Calculated properties

PtNiAl2 (space group I4/mmm), (100) slab, 6.2 Å slab
functional: SevenNet-0 (machine-learned potential)
surface formation energy: 1.13 J/m2

c-boron nitride, (110) slab, 3.8 Å slab
functional: non-SCC DFTB+LJ (tight binding)
surface formation energy: 1.96 J/m2

wurtzite zinc(II) sulfide, (11-20) slab, 3.8 Å slab
functional: PBEsol+D3(BJ)
remark: doubtful: it includes the strain energy of another functional's geometry
surface formation energy: 0.65 J/m2

B2 cesium iodide, (110) slab, 13.2 Å slab
functional: r²SCAN
remark: doubtful: it includes the strain energy of another functional's geometry
surface formation energy: 0.14 J/m2

AgO4I (space group I41/a), (001) slab, 5.8 Å slab
functional: LDA
remark: doubtful: this method may have relaxed the cell to another structure than the given one
surface formation energy: 0.45 J/m2

Cd2AsCl (space group P3m1), (11-20) slab, 8.8 Å slab
functional: GGA-PBEsol
surface formation energy: 0.15 J/m2

Ga2AlBAs4 (space group P3m1), (11-20) slab, 7.7 Å slab
functional: r²SCAN
remark: doubtful: it includes the strain energy of another functional's geometry
surface formation energy: 0.49 J/m2

Mg4CdO5 (space group Immm), (010) slab, 4.4 Å slab
functional: GGA-PBE
surface formation energy: 0.70 J/m2

PdAuSn8 (space group C222), (010) slab, 11.6 Å slab
functional: GGA-PBEsol
surface formation energy: 0.45 J/m2

γ′-TaCo3, (111) slab, 10.4 Å slab
functional: MS2
remark: doubtful: it includes the strain energy of another functional's geometry
surface formation energy: 3.28 J/m2

L12 Ag3In, (111) slab, 7.3 Å slab
functional: r2SCAN+SOC
remark: doubtful: it includes the strain energy of another functional's geometry
surface formation energy: 0.74 J/m2

B32 sodium thallide, (001) slab, 11.2 Å slab
functional: PBE+D3(BJ)
remark: doubtful: it includes the strain energy of another functional's geometry
surface formation energy: 0.53 J/m2

Ni3S2 (space group R32), (0001) surface, 9.3 Å film
functional: GGA-PBEsol
surface formation energy: 1.55 J/m2

rutile iridium dioxide, (001) slab, 6.4 Å slab
functional: GGA-PBE
surface formation energy: 2.23 J/m2

K4HgP2 (space group R-3m), (11-20) slab, 14.0 Å slab
functional: PET-OMat-S (machine-learned potential)
surface formation energy: 0.26 J/m2

wurtzite magnesium telluride (space group P63mc), (10-10) slab, 4.0 Å slab
functional: PW91
remark: doubtful: it includes the strain energy of another functional's geometry
surface formation energy: 0.25 J/m2

NiCr2Te4 (space group C2/m), (001) surface, 17.9 Å film
functional: GGA-PBE
surface formation energy: 0.85 J/m2

TiTa2W3 (space group P2/m), (100) slab, 11.2 Å slab
functional: GGA-PBE
surface formation energy: 3.19 J/m2

Ca3S2Se (space group P-6m2), (11-20) slab, 6.0 Å slab
functional: r2SCAN+rVV10
remark: doubtful: it includes the strain energy of another functional's geometry
surface formation energy: 1.02 J/m2

VTiO4 (space group Cmmm), (100) slab, 9.8 Å slab
functional: GGA-PBE
surface formation energy: 0.55 J/m2

MgZn2S2Se (space group P3m1), (11-20) slab, 5.9 Å slab
functional: GGA-PBE
surface formation energy: 0.39 J/m2

tetragonal WSi2 (space group I4/mmm), (001) surface, 11.7 Å film
functional: GGA-PBE
remark: doubtful: it includes the strain energy of another functional's geometry
surface formation energy: 2.53 J/m2

HfZrN2 (space group P-6m2), (11-20) slab, 9.4 Å slab
functional: GGA-PBEsol
surface formation energy: 2.83 J/m2

CdZnSeTe (space group R3m), (11-20) slab, 4.4 Å slab
functional: PBE+D3
remark: doubtful: it includes the strain energy of another functional's geometry
surface formation energy: 0.37 J/m2